First-principles data

MACE-MPA-0 (machine-learned potential) run on orthorhombic MgCu2SiS4 [Pmn2_1], Hf_Cu, 1 in 8 finished: ΔE_sub = 0.87 eV
DFT (r2SCAN) run on monoclinic wolframite-type CuWO4 (remark: not the ground state) finished: length of lattice vector a = 4.682 Å, b-axis lattice constant = 5.513 Å, c lattice constant = 5.070 Å
hybrid DFT (HSE06) run on hexagonal PtAu [P6_3/mmc], (10-10) facet, 14.5 Å film finished: workfunction = 5.49 eV
PET-OMat-S (machine-learned potential) run on orthorhombic YMoO3 [Pnma], (100) facet, 5.9 Å film (remark: not the ground state) finished: surface energy = 1.49 J/m²
hybrid DFT (HSE06) run on tetragonal Ti4TaCo3 [P4/mmm] finished: atomic volume = 13.9 Å^3/atom
hybrid DFT (HSE06) run on magnetite (Fe3O4) [Fd-3m], Br substituting for O, 1 in 16 finished: DOS within ~0.4 eV of EF = 0.107 states/eV per atom, spin polarisation near the Fermi level = -100 %, cell spin magnetic moment = 55 μB, highest spin moment of any atom = 4.156 μB
DFT (r2SCAN) run on orthorhombic MoRuAl4 [Cmmm], (100) facet, 4.5 Å film finished: workfunction = 4.46 eV
DFT (r2SCAN) run on orthorhombic Zr3TiVN5 [Imm2] (remark: not the ground state) finished: calculated band gap Eg = 0.00 eV